First-principles data

Mo6Fe4Ni2C in Fd-3m / DFT-PBE / formation energy: -0.03 eV per atom
LaScO₃ in P3m1 / WC / formation energy: -3.52 eV per atom
ordered LuGa₀.₅Al₀.₅O₃ in R3 / DFT-PBE / formation energy: -2.91 eV per atom
CuAg₂Sn in Fm3̄m / DFT-PBE / formation energy: 0.11 eV per atom
Mg2CdZnO4 in Pmm2 / PBE+D3(BJ) (remark: doubtful: it includes the strain energy of another functional's geometry) / formation energy: -1.97 eV per atom
Ti₃VC₂N₂ in R3m / optB86b-vdW (remark: doubtful: it includes the strain energy of another functional's geometry) / formation energy: -1.32 eV per atom
Eu₅Si₂Sb₂ in Cmce / PBE+U / formation energy: -0.71 eV per atom
hexagonal Ni₂Si / SCAN (remark: doubtful: it includes the strain energy of another functional's geometry) / formation energy: -0.52 eV per atom; vs experiment: Ni2Si (δ, orthorhombic, Pnma): formation enthalpy = -33.6 kcal/mol
ordered Ni₂Ge₀.₅Si₀.₅ in P6̄m2 / DFT-r2SCAN / formation energy: -0.36 eV per atom
Ni4GeSi3 in Pm / PW91 (remark: doubtful: it includes the strain energy of another functional's geometry) / formation energy: -0.40 eV per atom
Ge₂SbGaTe₅ in P3m1, P3m1 ordered phase, 10% dissimilar pairs / PET-OMat-S (machine-learned potential) (remark: doubtful: it includes the strain energy of another functional's geometry) / formation energy: -0.10 eV per atom
Na₆Cl₅I in Cmmm / PET-MAD-S 1.6 (machine-learned potential) / formation energy: -1.99 eV per atom